First-principles data

r2SCAN meta-GGA run on Bi2SeCl (space group R-3m) finished: complexity factor Nv*K* at a hole doping level of 10²⁰ cm⁻³ and T = 300 K = 8.2, thermopower of the undoped material at 300 K agreed on by both scattering models = 25 μV K⁻¹
r2SCAN meta-GGA run on PbSnI4 (space group P21/m), temperature: 300, doping: 20 finished: complexity factor Nv*K* at a hole doping level of 10²⁰ cm⁻³ and T = 300 K = 5.2, maximum p-type power factor at 300 K (τ = 10 fs) = 15.2 μW/(cm K²), maximum p-type power factor along the best axis at 300 K (τ = 10 fs) = 36.1 μW/(cm K²), best-to-worst-axis S²σ ratio at 300 K, at the hole concentration that maximizes the best-axis S²σ = 15.0
r2SCAN meta-GGA run on GaAlO3 (space group R-3), temperature: 300, doping: 20 finished: complexity factor Nv*K* at a hole doping level of 10²⁰ cm⁻³ and T = 300 K = 4.7, maximum p-type power factor at 300 K (τ = 10 fs) = 28.0 μW/(cm K²), maximum p-type power factor along the best axis at 300 K (τ = 10 fs) = 39.2 μW/(cm K²), best-to-worst-axis S²σ ratio at 300 K, at the hole concentration that maximizes the best-axis S²σ = 1.7